Calculated properties

## ScYN2 (Pmmn, no. 59)
r²SCAN results
density: 5.135 g/cm³
mean distance to the nearest neighbour: 2.305 Å
lattice constant a: 3.318 Å
lattice constant b: 4.736 Å
lattice constant c: 6.663 Å
mean distance from the Y site to its 6 nearest neighbours: 2.397 Å

## B6Si (R-3m, no. 166)
r²SCAN results
density: 2.361 g/cm³
mean distance to the nearest neighbour: 1.785 Å
lattice constant a: 6.171 Å
lattice constant c: 11.90 Å
mean distance from the Si site to its 3 nearest neighbours: 1.951 Å
experiment: B6Si (orthorhombic, Pnnm): density 2.43 g/cm³ (300 K, pycnometric)

## MoCrB2 (Amm2, no. 38)
r²SCAN results
density: 7.553 g/cm³
mean distance to the nearest neighbour: 2.021 Å
lattice constant a: 2.997 Å
lattice constant b: 3.040 Å
lattice constant c: 8.181 Å
mean distance from the Mo site to its 7 nearest neighbours: 2.290 Å

## AlInN2 (Pmc21)
r²SCAN results
density: 5.519 g/cm³
mean distance to the nearest neighbour: 1.956 Å
lattice constant a: 3.294 Å
lattice constant b: 5.773 Å
lattice constant c: 5.374 Å
mean distance from the In site to its 4 nearest neighbours: 2.156 Å

## diphosphorus trisulfide (P2_1/c, no. 14)
r²SCAN+D3(BJ) results
density: 2.325 g/cm³
mean distance to the nearest neighbour: 2.124 Å
lattice constant a: 4.378 Å
lattice constant b: 9.598 Å
lattice constant c: 11.57 Å
β of the conventional cell: 111.6 °

## LiLuTe2 (P3m1, no. 156)
GGA-PBEsol results
density: 6.193 g/cm³
mean distance to the nearest neighbour: 2.788 Å
lattice constant a: 4.268 Å
lattice constant c: 7.430 Å
mean distance from the Lu site to its 6 nearest neighbours: 3.008 Å

## BaCd2F6 (Immm, no. 71)
r²SCAN results
density: 5.819 g/cm³
mean distance to the nearest neighbour: 2.369 Å
lattice constant a: 4.045 Å
lattice constant b: 5.734 Å
lattice constant c: 11.71 Å
mean distance from the Cd site to its 8 nearest neighbours: 2.384 Å

## Ba2CoSbO6 (Fm-3m)
r²SCAN results
remark: not the ground state
density: 6.917 g/cm³
mean distance to the nearest neighbour: 2.177 Å
lattice constant a: 8.090 Å
mean distance from the Co site to its 6 nearest neighbours: 2.045 Å